Calculated properties

splitting of surface-bound HCHO into surface-bound CH2 and O on the rhodium (111) surface already carrying 1.9 ethylcyclopentadienyl ligands per square nanometer, periodic surface cell of 1.57 square nanometres | harmonic transition-state theory on optB88-vdW//rev-vdW-DF2 (remark: the same calculation in rev-vdW-DF2 missed its lab check on clean surfaces' barriers; any barrier to entering the layer is left out) | log10 of the reactive sticking coefficient at 300 °C, neglecting site blocking by the layer -3.8
elementary step CH3CH2I* → CH3CHI* + H* on N(CH3)2-covered Mo(110) with 4.5 preadsorbed N(CH3)2 per nm², periodic surface cell of 1.12 square nanometres | harmonic transition-state theory on RPBE//rev-vdW-DF2 (remark: the layer rearranges into a higher form than its reference, and a lower one may exist; may be too fast, as any rise to the separated fragments isn't counted; a reactant or product has no intact minimum; further bonds break past the saddle) | log10 of the reactive sticking coefficient at 300 °C, neglecting site blocking by the layer -32.1
the reaction HCOOH* → HCO* + OH* on Ru(10-15) precovered with 1.8 (EtCp) per nm², 1.69 nm² cell | harmonic transition-state theory on optB88-vdW//rev-vdW-DF2 (remark: the same calculation in rev-vdW-DF2 missed its lab check on clean surfaces' barriers; any barrier to entering the layer is left out) | log10 of the reactive sticking coefficient at 300 °C, neglecting site blocking by the layer 0.0
HI decomposition (HI* → H* + I*) over Cl-modified Ir(111) with 7.8 Cl adatoms per nm², periodic surface cell of 1.03 square nanometres | harmonic transition-state theory on RPBE//rev-vdW-DF2 (remark: the search may have missed a lower arrangement of the layer; any barrier to entering the layer is left out) | log10 of the reactive sticking coefficient at 300 °C, neglecting site blocking by the layer -10.2